Computed values

Calculations on a (001) film of SrMg6La5 (about 8 Å thick ({110} on the underlying cubic axes), with Lu for the outermost La) with LDA (VWN) (remark: doubtful) yield a density of electronic states g(E) within roughly 0.2 eV on either side of the Fermi level of 1.155 states/eV per atom. With MVS, we obtain for the (110) surface of ScRhCoIn (F-43m) (11.0 Å film) (remark: doubtful) a density of electronic states g(E) within roughly 0.2 eV on either side of the Fermi level of 0.590 states/eV per atom. Calculations on the (110) Zr4FeGa surface (P4/mcc) (9.1 Å thick) with N12 yield a density of electronic states g(E) within roughly 0.2 eV on either side of the Fermi level of 1.014 states/eV per atom. With r²SCAN, we obtain for the (100) MgCoGe surface (P4/nmm) (5.8 Å thick) a density of electronic states g(E) within roughly 0.2 eV on either side of the Fermi level of 0.818 states/eV per atom. With GGA-PBEsol, we obtain for GdCuGa3 (I4mm) a density of electronic states g(E) within roughly 0.2 eV on either side of the Fermi level of 0.291 states/eV per atom, a spin polarization near the Fermi level of -17.59 % and a largest on-site spin moment of 6.996 μ_B. Calculations on the (11-20) SrMgAu2Zn2 surface (P-3m1) (9.0 Å thick) with GGA-PBEsol yield a density of electronic states g(E) within roughly 0.2 eV on either side of the Fermi level of 0.454 states/eV per atom. Calculations on BaLa2Co (P-3m1) with r²SCAN yield a density of electronic states g(E) within roughly 0.2 eV on either side of the Fermi level of 1.009 states/eV per atom and a Fermi velocity averaged over the Fermi surface of 2.644 10⁵ m/s. Calculations on the (11-20) Rh2Co3 surface (R-3m) (10.3 Å thick) with optPBE-vdW yield a density of electronic states g(E) within roughly 0.2 eV on either side of the Fermi level of 1.378 states/eV per atom, a spin polarization near the Fermi level of -36.52 % and a largest on-site spin moment of 1.950 μ_B. With r2SCAN+SOC, we obtain for a (001)-oriented surface of Te (tellurium) (Pm-3m) (16.2 Å thick) a density of electronic states g(E) within roughly 0.2 eV on either side of the Fermi level of 0.614 states/eV per atom. With GGA-PBEsol, we obtain for Pt3Ag (R-3m) a density of electronic states g(E) within roughly 0.2 eV on either side of the Fermi level of 1.239 states/eV per atom and a Fermi velocity averaged over the Fermi surface of 3.809 10⁵ m/s. Calculations on a thin (100)-oriented layer of Ta2WMo6 (~12 Å thick, indexed on the ordered crystal's axes) with HISS+SOC yield a density of electronic states g(E) within roughly 0.2 eV on either side of the Fermi level of 0.430 states/eV per atom. With rev-vdW-DF2, we obtain for the (10-11) RhPd4 surface (R-3m) (4.7 Å thick) (remark: doubtful: the average over energy may be far from the value at the Fermi level itself, and can even change the other way) a density of electronic states g(E) within roughly 0.2 eV on either side of the Fermi level of 2.007 states/eV per atom. Calculations on the (010) PtAg surface (Pmmn) (9.4 Å thick) with GGA-PBEsol (remark: doubtful: the cells may differ in a second way, such as a distortion that only some of them made, so their differences needn't come from the stated change) yield a density of electronic states g(E) within roughly 0.2 eV on either side of the Fermi level of 0.608 states/eV per atom. With GGA-PBEsol, we obtain for the (11-20) surface of V4AgGaC2 (P-6m2) (7.2 Å film) a density of electronic states g(E) within roughly 0.2 eV on either side of the Fermi level of 0.877 states/eV per atom. Calculations on the (010) La3Mn2N5 surface (Immm) (7.5 Å thick) with GGA-PBEsol (remark: not the ground state) yield a density of electronic states g(E) within roughly 0.2 eV on either side of the Fermi level of 0.350 states/eV per atom and a spin polarization near the Fermi level of 23.88 %. Calculations on a nanosheet of MoVS4 (C2/m) (1L) with rev-vdW-DF2 yield a density of electronic states g(E) within roughly 0.2 eV on either side of the Fermi level of 0.563 states/eV per atom. Calculations on the (11-20) SrCu3 surface (R-3m) (8.3 Å thick) with N12-SX yield a density of electronic states g(E) within roughly 0.2 eV on either side of the Fermi level of 0.355 states/eV per atom. Calculations on a (0001)-oriented surface of Rh (elemental rhodium) (R-3m) (4.4 Å thick) with r²SCAN yield a density of electronic states g(E) within roughly 0.2 eV on either side of the Fermi level of 1.693 states/eV per atom. Calculations on the (11-20) ZrAgAl surface (P-6m2) (9.0 Å thick) with r²SCAN yield a density of electronic states g(E) within roughly 0.2 eV on either side of the Fermi level of 0.887 states/eV per atom. Calculations on the (100) Sb4SeTe5 surface (Imm2) (6.5 Å thick) with SCAN+rVV10 yield a density of electronic states g(E) within roughly 0.2 eV on either side of the Fermi level of 0.397 states/eV per atom. Calculations on a thin (001)-oriented layer of RhPt2 (ca. 12 Å thick, outermost platinum exchanged for iridium) with MGGAC yield a density of electronic states g(E) within roughly 0.2 eV on either side of the Fermi level of 1.653 states/eV per atom. Calculations on CaIr2Zn4 (I4/mmm) with HSEsol yield a density of electronic states g(E) within roughly 0.2 eV on either side of the Fermi level of 0.363 states/eV per atom. Calculations on ScPtSn (P6_3mc) with r2SCAN+SOC yield a density of electronic states g(E) within roughly 0.2 eV on either side of the Fermi level of 0.609 states/eV per atom. Calculations on the (001) PtNiSi surface (P4/nmm) (12.0 Å thick) with GGA-PBEsol yield a density of electronic states g(E) within roughly 0.2 eV on either side of the Fermi level of 0.269 states/eV per atom.